{"formula": "O₅S₂Sm₂Ti₂", "sg": "No. 139", "case": "S-on-O antisite (S(O)), Wyckoff position 2a at (0, 0, 0), chemical potentials most favourable to the defect", "xc": "r²SCAN with HSE06 band edges", "formation energy for E_F in the middle of the band gap [eV]": 1.34}
{"formula": "(0 0 1)-oriented CCPSe surface", "sg": "No. 5", "case": "terminated by 3 Se over P, from the bulk band edges", "xc": "DFT-HSE06", "CBM depth below vacuum [eV]": 4.2}
{"formula": "double perovskite Cl₆Cs₂ErNa", "case": "Zr substitutional on Er (Zr(Er))", "xc": "DFT-HSE06", "remark": "further charges may be stable; 4f levels left out", "trap level E_t − E_v (+/0) [eV]": 4.10, "trap depth E_c − E_t (+/0) [eV]": 2.61, "trap level E_t − E_v (0/−) [eV]": 5.67, "trap depth E_c − E_t (0/−) [eV]": 1.04}
{"formula": "Cs3Y(PO4)2", "sg": "P21", "case": "F on O's site, site 2a at 0.43 0.32 0.99", "xc": "DFT-HSE06", "trap level E_t − E_v (+/−) [eV]": 4.20, "trap depth E_c − E_t (+/−) [eV]": 2.05}
{"formula": "ZrPdGe (zirconium palladium germanide)", "sg": "No. 62", "case": "neutral Ge-site vacancy (V(Ge)), germanium-rich environment", "xc": "DFT-r2SCAN", "E_f [eV]": 3.2}
{"formula": "CoMnTe (cobalt manganese telluride)", "sg": "No. 63", "xc": "r²SCAN+rVV10", "layer exfoliation energy [meV Å⁻²]": 23.9, "exfoliation energy per atom [meV/atom]": 53, "monolayer density of states at the Fermi level [per eV per atom]": 0.47, "ΔV_vac across the monolayer [eV]": 0.01, "M_tot (monolayer) [μB per formula unit]": 0.04}
{"formula": "(1 0 0)-oriented intermetallic MoRu₃ surface", "sg": "No. 59", "case": "terminated by MoRu₃ over MoRu₃", "xc": "DFT-r2SCAN", "mean tensile surface stress (τ_11 + τ_22)/2 [N/m]": 2.8}
{"formula": "NiSi₆₄ (nickel silicide)", "sg": "No. 215", "case": "(1 1 0) facet, terminated by NiSi₁₆ over 16 Si and, on the other side, terminated by 16 Si over 16 Si and 16 Si", "xc": "DFT-r2SCAN", "mean specific surface energy [J/m^2]": 1.64, "mean tensile surface stress τ (in-plane average) [N/m]": 0.7}